Calculated properties

Calculations on the reaction In-O + H2 → In-H + H-O of one molecule with one In-O bond in In2O3 with an amorphous structure (one representative 2.11 Å bond, the attacked indium having 5 O neighbours and the leaving O having 4 In neighbours at 99°, 117° and 126° from the bond, in the reacted configuration) with r²SCAN+rVV10 (remark: a learned potential made the glass; other bonds change too; reducing the cations instead may be far more favourable) yield an interatomic distance from the attacked In center to the leaving-group O of 3.02 Å, an In(attacked)–H(attacking, from the molecule) distance of 1.77 Å, a r(attacking H···transferred H) of 1.22 Å and a d(O_leaving–H_transferred) of 1.00 Å.